{"formula": "CsAgPuCl6", "sg": "P-31c, no. 163", "xc": "r²SCAN+rVV10", "density of states effective mass for electrons [m0]": 14, "300 K effective density of conduction-band states NC [per cm³]": 1.3e+21, "energy offset of the next same-spin conduction band [eV]": 0.00, "energy offset to the CBM of the other spin channel [eV]": 1.08, "hole effective mass [m0]": 19, "hole DOS effective mass [m0]": 9.3}
{"formula": "C14H14FeO7", "sg": "P21", "xc": "r²SCAN+rVV10", "density of states effective mass for electrons [m0]": 16, "300 K effective density of conduction-band states NC [per cm³]": 1.6e+21, "energy separation to the next conduction band [eV]": 0.00, "hole DOS effective mass [m0]": 24, "valence band effective density of states Nv at 300 K [per cm³]": 3e+21, "splitting of the top two valence bands [eV]": 0.00}